Calculated properties

Copper replacing magnesium (site 2 of 3) in Zn3Mg5O8 (R-3m) (x_Cu = 6.67%) was studied in hybrid DFT (HSE06) (remark: doubtful: the cell's symmetry or starting geometry may have kept it from a lower structure), where its average of the 6 shortest interatomic distances from the doping site equals 2.129 angstrom.
Al2Cu5V (Pmmm) was studied in hybrid DFT (HSE06), where its density of states N(E) averaged over approximately E_F ± 0.4 eV equals 0.163 states/eV per atom and its largest on-site spin moment equals 2.349 μ_B.
The (110) surface of TiRh5Ga4 (P4/mmm) (4.2 Å film) was studied in hybrid DFT (HSE06), where its E_vac − E_F equals 4.52 eV.
Hafnium replacing titanium in IrTi3Zr2 (R-3m) (sublattice concentration 1/12) was studied in DFT (PBEsol), where its density of states N(E) averaged over approximately E_F ± 0.4 eV equals 1.116 states/eV per atom.
Ga4Ge4Te3S (Pm) was studied in rev-vdW-DF2 (remark: doubtful: the gap is so narrow that the bands may be inverted), where its conduction-band effective mass equals 0.11 m0.
A neutral Cu vacancy in CrCuAl (P4/nmm) (24-atom cell, from the pure elements) was studied in r2SCAN+rVV10, where its formation enthalpy equals 0.97 eV.
Cd substituting for Al (next to 2 Ag and 10 Al) in Ag5Al6 (C2/m) (1 in 18) was studied in r2SCAN+SOC (remark: doubtful), where its substitutional energy equals 0.61 eV.
CdMgSeTe (I2_12_12_1) was studied in DFT (r2SCAN), where its enthalpy of formation equals -0.95 eV atom⁻¹.
Fluorine replacing oxygen in TiLaO3 (R-3c) (sublattice concentration 1/18) was studied in DFT (PBEsol), where its substitutional energy equals 1.24 eV.
Sn substituting for Ti (site 1 of 3) in Ti3CrCN3 (R3m) (16.7% Sn) was studied in HSEsol, where its M_tot per cell equals 5.018 μ_B and its largest on-site spin moment equals 2.483 μ_B.
The (311) surface of MoCr (Fd-3m) (7.2 Å film) was studied in WC (remark: doubtful: it includes the strain energy of another functional's geometry), where its surface formation energy equals 3.74 J m-2.
an Al2NiTi(001) slab (Cmcm) (15.6 Å slab) was studied in DFT (PBEsol), where its E_vac − E_F equals 4.06 eV.
Within DFT (PBEsol), Mg2Cd2Hg4Te7Se (I4mm) (remark: doubtful: the cell and its end members may not have kept one structure) is found to have an excess enthalpy over a mechanical mixture of P4mm MgCdHg2Te4 and P4mm MgCdHg2Se4 of 15.05 meV per atom.
Iodine replacing sulfur in NaKS (Pnma) (sublattice concentration 1/8) was studied in hybrid DFT (HSE06), where its theoretical largest energy gap near the Fermi level equals 3.048 eV and its theoretical E_gap (HOMO-LUMO) equals 0.000 eV.
Within AM05, a NiCoTe4(010) slab (C2/m) (7.7 Å slab) is found to have an E_vac − E_F of 4.56 eV.
Within hybrid DFT (HSE06), Ba4SiGeTe8 (Pm) is found to have an enthalpy of formation of -1.23 eV atom⁻¹.